DFT results

the gas-phase dissociative electron attachment e⁻ + OEt → HCHO + CH3⁻ (parent molecule: ethoxyl radical) was studied in B2GP-PLYP-D3(BJ)//ωB97X-D3(BJ) (remark: not checked against measurements; a structure keeps a stray imaginary mode), where its thermochemical threshold energy at 0 K equals 0.51 eV.
The reaction O(surface) + 2 HCl(g) → 2 Cl(surface) + H2O(g) on chlorine-modified α-Al2O3(0001) (7.3 O/nm² of the bare surface replaced, each by 2 Cl) (periodic surface cell, 1.37 nm² in area) was studied in HSE06//r2SCAN+rVV10 (remark: not checked against measurements; a rebuilt layer, which a real surface needn't reach), where its mean reaction energy (from zero up to this coverage) equals -0.35 eV and its mean reaction energy (from 5.1 per nm² up to this coverage) equals 0.58 eV.